DFT results

DFT (r2SCAN) predicts that orthorhombic Mg2ZrRh2 (Cmmm, orthorhombic) has an absorption of a small sphere in water (400 to 700 nm) of 20 μm²/μm³ and an absorption of a small sphere in water (700 to 1350 nm) of 4.7 μm²/μm³. DFT (r2SCAN) gives monoclinic Sr3Pt4Ga2 (C2/m, monoclinic) an absorption of a small sphere in water (400 to 700 nm) of 19 μm²/μm³ and an absorption of a small sphere in water (700 to 1350 nm) of 7.4 μm²/μm³. DFT (r2SCAN) predicts that rhombohedral Ca3Pd8Ag (R3m, rhombohedral) has an absorption of a small sphere in water (400 to 700 nm) of 23 μm²/μm³ and an absorption of a small sphere in water (700 to 1350 nm) of 4.9 μm²/μm³. DFT (r2SCAN) predicts that orthorhombic Mg2CuIn (Amm2, orthorhombic) has an absorption of a small sphere in water (400 to 700 nm) of 9.6 μm²/μm³ and an absorption of a small sphere in water (700 to 1350 nm) of 3.0 μm²/μm³. DFT (r2SCAN) predicts that tetragonal Hf2NbRh (P4/mmm, tetragonal) has an absorption of a small sphere in water (400 to 700 nm) of 17 μm²/μm³ and an absorption of a small sphere in water (700 to 1350 nm) of 3.9 μm²/μm³. DFT (r2SCAN) predicts that cubic In7Al (Fm-3m, cubic) has an absorption of a small sphere in water (400 to 700 nm) of 2.8 μm²/μm³ and an absorption of a small sphere in water (700 to 1350 nm) of 0.96 μm²/μm³. r2SCAN+rVV10 gives monoclinic Y6Sn2AsTe3 (C2/m, monoclinic) an absorption of a small sphere in water (400 to 700 nm) of 14 μm²/μm³ and an absorption of a small sphere in water (700 to 1350 nm) of 5.9 μm²/μm³. DFT (r2SCAN) predicts that hexagonal CaPd2Zn3 (P6/mmm, hexagonal) has an absorption of a small sphere in water (400 to 700 nm) of 30 μm²/μm³ and an absorption of a small sphere in water (700 to 1350 nm) of 3.8 μm²/μm³. DFT (r2SCAN) gives IrSnAs (P21/c) an absorption of a small sphere in water (400 to 700 nm) of 10 μm²/μm³ and an absorption of a small sphere in water (700 to 1350 nm) of 8.3 μm²/μm³. DFT (r2SCAN) gives tetragonal WCr2Ni9 (P4/mmm, tetragonal) an absorption of a small sphere in water (400 to 700 nm) of 9.0 μm²/μm³ and an absorption of a small sphere in water (700 to 1350 nm) of 3.4 μm²/μm³. DFT (r2SCAN) predicts that orthorhombic Sr3Pt2Zn3 (Cmcm, orthorhombic) has an absorption of a small sphere in water (400 to 700 nm) of 24 μm²/μm³ and an absorption of a small sphere in water (700 to 1350 nm) of 7.0 μm²/μm³. DFT (r2SCAN) predicts that CrN (P-6m2) has an absorption of a small sphere in water (400 to 700 nm) of 11 μm²/μm³ and an absorption of a small sphere in water (700 to 1350 nm) of 5.8 μm²/μm³. DFT (r2SCAN) gives monoclinic Sc3Se2S2 (C2/m, monoclinic) an absorption of a small sphere in water (400 to 700 nm) of 4.1 μm²/μm³ and an absorption of a small sphere in water (700 to 1350 nm) of 16 μm²/μm³. DFT (r2SCAN) predicts that orthorhombic Sr3Ni2Si3 (Cmcm, orthorhombic) has an absorption of a small sphere in water (400 to 700 nm) of 24 μm²/μm³ and an absorption of a small sphere in water (700 to 1350 nm) of 9.0 μm²/μm³. DFT (r2SCAN) predicts that tetragonal Lu3NiRh2 (P4/mmm, tetragonal) has an absorption of a small sphere in water (400 to 700 nm) of 26 μm²/μm³ and an absorption of a small sphere in water (700 to 1350 nm) of 6.2 μm²/μm³. DFT (r2SCAN) predicts that tetragonal YRh2Ga2 (P4/nmm, tetragonal) has an absorption of a small sphere in water (400 to 700 nm) of 19 μm²/μm³ and an absorption of a small sphere in water (700 to 1350 nm) of 5.0 μm²/μm³. DFT (r2SCAN) predicts that tetragonal ZrTa2Nb (P4/mmm, tetragonal) has an absorption of a small sphere in water (400 to 700 nm) of 16 μm²/μm³ and an absorption of a small sphere in water (700 to 1350 nm) of 3.9 μm²/μm³. DFT (r2SCAN) predicts that tetragonal CaIr4Ga6 (I-42m, tetragonal) has an absorption of a small sphere in water (400 to 700 nm) of 20 μm²/μm³ and an absorption of a small sphere in water (700 to 1350 nm) of 6.2 μm²/μm³. DFT (r2SCAN) gives cubic Mg2IrCu (Fm-3m, cubic) an absorption of a small sphere in water (400 to 700 nm) of 23 μm²/μm³ and an absorption of a small sphere in water (700 to 1350 nm) of 3.8 μm²/μm³. DFT (r2SCAN) gives PdGaSb (F-43m) an absorption of a small sphere in water (400 to 700 nm) of 13 μm²/μm³ and an absorption of a small sphere in water (700 to 1350 nm) of 7.2 μm²/μm³. DFT (r2SCAN) gives TiW5 (Cmmm) an absorption of a small sphere in water (400 to 700 nm) of 12 μm²/μm³ and an absorption of a small sphere in water (700 to 1350 nm) of 4.2 μm²/μm³. DFT (r2SCAN) gives hexagonal YNi3Ga2 (P-62m, hexagonal) an absorption of a small sphere in water (400 to 700 nm) of 20 μm²/μm³ and an absorption of a small sphere in water (700 to 1350 nm) of 6.2 μm²/μm³. DFT (r2SCAN) gives monoclinic RhPt3Sn4 (P2/m, monoclinic) an absorption of a small sphere in water (400 to 700 nm) of 18 μm²/μm³ and an absorption of a small sphere in water (700 to 1350 nm) of 7.2 μm²/μm³. DFT (r2SCAN) predicts that tetragonal Ta5AlB2 (I4/mcm, tetragonal) has an absorption of a small sphere in water (400 to 700 nm) of 13 μm²/μm³ and an absorption of a small sphere in water (700 to 1350 nm) of 5.3 μm²/μm³. DFT (r2SCAN) predicts that triclinic Re4Al11 (P-1, triclinic) has an absorption of a small sphere in water (400 to 700 nm) of 5.6 μm²/μm³ and an absorption of a small sphere in water (700 to 1350 nm) of 1.5 μm²/μm³. DFT (r2SCAN) predicts that hexagonal Zr4CuInN2 (P-6m2, hexagonal) has an absorption of a small sphere in water (400 to 700 nm) of 16 μm²/μm³ and an absorption of a small sphere in water (700 to 1350 nm) of 4.6 μm²/μm³. DFT (r2SCAN) gives tetragonal Pt12Ga3Ge (P4/mmm, tetragonal) an absorption of a small sphere in water (400 to 700 nm) of 8.1 μm²/μm³ and an absorption of a small sphere in water (700 to 1350 nm) of 2.3 μm²/μm³. DFT (r2SCAN) predicts that orthorhombic ScAgAl2 (Pnma, orthorhombic) has an absorption of a small sphere in water (400 to 700 nm) of 13 μm²/μm³ and an absorption of a small sphere in water (700 to 1350 nm) of 3.3 μm²/μm³. DFT (r2SCAN) gives orthorhombic Mg6In5Bi (Immm, orthorhombic) an absorption of a small sphere in water (400 to 700 nm) of 7.8 μm²/μm³ and an absorption of a small sphere in water (700 to 1350 nm) of 2.4 μm²/μm³. DFT (r2SCAN) predicts that BaGa2 (Imma) has an absorption of a small sphere in water (400 to 700 nm) of 10 μm²/μm³ and an absorption of a small sphere in water (700 to 1350 nm) of 3.1 μm²/μm³. DFT (r2SCAN) predicts that cubic ScNiCu4 (F-43m, cubic) has an absorption of a small sphere in water (400 to 700 nm) of 17 μm²/μm³ and an absorption of a small sphere in water (700 to 1350 nm) of 4.9 μm²/μm³. DFT (r2SCAN) predicts that tetragonal MgIn2Sn2 (P4/mbm, tetragonal) has an absorption of a small sphere in water (400 to 700 nm) of 7.1 μm²/μm³ and an absorption of a small sphere in water (700 to 1350 nm) of 2.1 μm²/μm³.